Calculated properties

We ran r²SCAN+rVV10 on Be-substituted polar orthorhombic Hf0.5Zr0.5O2 with Be on 3.12% of cation sites and 1.56% of the O sites vacant to compensate it ((001) film at -2% biaxial strain, one quasi-random Zr16Hf15BeO63 cell) and found that its average bond distance of Be to its bonded neighbors is 1.563 Å.